First-principles data

Task: estimate the r2SCAN meta-GGA result for monoclinic Al$_8$Mn$_5$ in C2/m.
Answer: modulus of elasticity in shear 80 GPa and Young modulus 189 GPa

Q: What does r2SCAN meta-GGA give for orthorhombic AlCuNbSi in Pmmm?
A: The bulk modulus B is 158 GPa.